Within TM, a rhombohedral B2PSb(11-20) slab (#160) (3.5 Å film) (remark: doubtful: it includes the strain energy of another functional's geometry) is found to have a surface energy γ of 0.98 J m-2.
The (010) surface of TmSeO3Cl (Pnma) (6.9 Å film) was studied in DFT (r2SCAN), where its surface energy γ equals 0.45 J m-2.
Within r²SCAN+rVV10, a tetragonal RhCo2Pt(100) slab (#119) (7.4 Å film) is found to have a surface energy γ of 2.64 J m-2.
Within DFT (r2SCAN), the (110) surface of YAu8Al2 (C2/m) (12.1 Å film) is found to have a surface energy γ of 1.09 J m-2.